Fdd2 Sr3As4(110) on R-3m CuGaO2(01-12) / r²SCAN+rVV10 / work of separation 0.81 J m-2 / shortest film–substrate distance 2.51 Å / interface dipole potential -0.60 eV
Pd (111)/bismite-structured Bi2O3 (010) stack / r²SCAN+rVV10 (remark: this method failed a lab check: a work of adhesion's change between two substrates) / work of separation 1.03 J m-2 / work of adhesion (limited to the metal's work of cohesion) 1.03 J m-2 / equilibrium contact angle 117 deg